First-principles data

formula  system  theory  remark  result
CH2C adsorbed on Ir(111) precovered with 7.8 O per nm²  1.03 nm² cell  r²SCAN+rVV10//rev-vdW-DF2  the same calculation in rev-vdW-DF2 missed its lab check on clean surfaces  formation energy (against CH4(g) and H2(g)) 2.45 eV; change in adsorption energy from the clean surface (positive if weaker) 1.04 eV
the reaction Rh(CH2CHCH2)(CO)2* + O* → Rh(CH2CHCH2)(CO)* + CO2* on Rh(211)  -  r²SCAN+rVV10//rev-vdW-DF2  this method puts whole depositions too far uphill; the slab's lower magnetic state isn't used  reaction energy (each species adsorbed separately) 0.03 eV